Calculated properties

Crystal; Symmetry; Functional; Result; expt.
Sn₂Ni₂NbY; Pmn2₁, No. 31; HSE06; "calculated E_g^dir 0.62 eV; bandgap calculated with spin–orbit coupling (SOC) 0.49 eV; calculated smallest same-k valence-to-conduction gap with SOC 0.62 eV"; -
PbSr₃F₈; I4/mmm, No. 139; r2SCAN; "calculated E_g^dir 6.13 eV; bandgap calculated with spin–orbit coupling (SOC) 5.22 eV"; -
Li2ZnGeSe4; Pc; HSE06; "calculated E_g^dir 2.95 eV; bandgap calculated with spin–orbit coupling (SOC) 2.74 eV; calculated smallest same-k valence-to-conduction gap with SOC 2.84 eV"; band gap = 1.86 eV (monoclinic)
HfSc₂S₅; Cmcm, No. 63; HSE06; "calculated E_g^dir 2.54 eV; bandgap calculated with spin–orbit coupling (SOC) 2.36 eV; calculated smallest same-k valence-to-conduction gap with SOC 2.54 eV"; -
MgNi₂Se₂O₆Cl₂; C2/m, No. 12; HSE06; calculated E_g^dir 4.69 eV; -
Ce4ThO10; I4/m; r2SCAN; "calculated E_g^dir 2.19 eV; bandgap calculated with spin–orbit coupling (SOC) 2.07 eV"; -
RbCs₂AsCl₆; Fm3̄m, No. 225; r2SCAN+rVV10; calculated E_g^dir 3.66 eV; -
NiSbO₂; C222₁, No. 20; r2SCAN+U; "calculated E_g^dir 0.37 eV; bandgap calculated with spin–orbit coupling (SOC) 0.36 eV"; -